Simulation summary

| Compound | Space group | Case | Functional | Remark | Result |
|---|---|---|---|---|---|
| Mo | Im-3m | Fe(Mo) | DFT-PBEsol | this method missed its lab check | defect relaxation volume -3.5 Å³; dE_f/dε for biaxial strain in the (110) plane, tension positive 67 meV/%; dE_f/dε (uniaxial stress ∥ [100], tensile ε > 0) 30 meV/% |
| am-InGaZnO4 | - | Ga atom (with a share of the trapped electrons; neighbours O at 1.89, 1.89 and 1.91 Å; nearest metal Zn at 2.40 Å; 2.42 Å from the defect) at an O vacancy holding one H (charge -1; as H on metal; the missing O was bonded to 2 Ga and 2 Zn; nearest metals Zn at 2.0 Å, Ga at 2.0 Å, Zn at 2.0 Å, Ga at 2.4 Å and Zn at 3.3 Å) | DFT-r2SCAN | not checked against measurements; a learned potential made the glass; metals trap two of the electrons, and in HSE06 such forms are almost never as stable as charge +1; without the cell's charged background, about 0.2 eV higher per unit of positive charge; with the core hole its sign may differ | initial-state chemical shift of the Ga 1s binding energy from its mean in the defect-free film -0.08 eV; initial-state chemical shift of the Ga 1s XPS binding energy from the same atom's defect-free value -0.22 eV |
| amorphous Si2N2O with 1.7 NH2, 3.4 OH and 3.4 NH per nm² | - | reaction O-H* + Hf(NMe2)4 → O-Hf(NMe2)3* + HNMe2 (with further changes of bonds; Hf(NMe2)4 = tetrakis(dimethylamido)hafnium), 1.18 nm² cell | rev-vdW-DF2//r2SCAN+rVV10 | not checked against measurements; its edge-sharing tetrahedra may be unusually reactive; one patch of a glass that a learned potential made; other bonds change too; the slab has a lower form | energy change of reaction from isolated reactants to adsorbed products -1.89 eV; reaction energy from the separated reactants to the separated products -1.44 eV; byproduct desorption energy, E_des 0.46 eV |
| gas-phase reaction TaCl4(NH2)⁻ → TaCl4 + NH2⁻ | - | - | ωB97M-V//ωB97X-D3(BJ) | not checked against measurements | dissociation energy (T = 0 K) 5.22 eV |
| Cu_Se in free-standing monolayer 2H-WSe2 | - | - | dielectric-dependent range-separated hybrid r2SCAN | such values missed their lab check | donor level (+/0) above E_v 0.85 eV; donor level (+/0) below E_c 1.72 eV; absolute (+1/0) transition level (vacuum level = 0) -4.91 eV; acceptor level (0/-) above E_v 1.83 eV; acceptor level (0/-) below E_c 0.74 eV; absolute (0/-1) transition level (vacuum level = 0) -3.93 eV |
| BN | F-43m | vacancy of B, charge -2, spin 1/2, about C3v symmetry, nucleus: N with 4 B at 1.56 to 1.59 Å, 2.44 Å from the atom with the most spin, mean of 3 alike | PBEsol on HSE06 geometries | not a gapped ground state in this method | isotropic part of the nitrogen-14 hyperfine tensor 5.64 MHz; ¹⁴N anisotropic hyperfine constant b (A∥ = a + 2b) 1.90 MHz; quadrupolar coupling constant C_Q for nitrogen-14 -0.10 MHz; N↑ − N↓ in the atom's Voronoi cell 0.031 electrons |
| the intermediate in the aqueous cleavage of the Si-H bond of SiH3-H by HF2⁻ | - | 3 further explicit waters, etchant at 1 mol/L, associative path; at this point: adduct | B3LYP-D4/C-PCM | - | length of the Si–H bond to the leaving group 1.573 Å; d(Si–F) of the new bond 1.901 Å; new bond–leaving group bond angle 178 degrees |
| the gas-phase protolysis Co(tmeda)Cl2 + N2H4 → Co(NH2NH)(tmeda)Cl + HCl | - | tmeda: tetramethylethylenediamine | PBE0-D3(BJ)//ωB97X-D3(BJ) | the same calculation in ωB97M-V missed its lab check on transition metals' reaction enthalpies | ΔH_rxn at 298 K 125.2 kJ mol⁻¹ |